First-principles data

- La$_5$AlSi$_2$O$_{13}$ [Pm, monoclinic]: DFT (r2SCAN) lattice thermal conductivity in its best direction at 300 K by the Boltzmann equation in r2SCAN 1.54 W/(m K)
- In$_2$Te [P$\bar{3}$m1, trigonal], (10$\bar{1}$0) surface: DFT (r2SCAN) surface energy 0.2 J/m²
- K2Mn3(HPO3)4 [R-3m]: r2SCAN+U net magnetic moment 0.0 μB per atom
- Fe$_3$Co$_7$ [C2/m, monoclinic], (31$\bar{2}$) surface: DFT (r2SCAN) surface energy 2.5 J/m²
- kesterite Ag$_2$ZnSiS$_4$: r2SCAN+rVV10 lowest optical vibration at Γ 27 cm⁻¹, highest vibration at Γ, with the longitudinal shift 535 cm⁻¹, largest principal static permittivity 8.53
- Zn4BeS5 [I-4]: r2SCAN, static, by perturbation theory powder-averaged static d 6.90 pm/V, largest static d for like polarisations 9.42 pm/V
- Bi$_2$O$_2$S [I4/mmm, tetragonal]: DFT (r2SCAN) electronic permittivity by r2SCAN 9.75
- NiAuBi2 [P-3m1]: DFT (r2SCAN) formation energy 0.0 eV per atom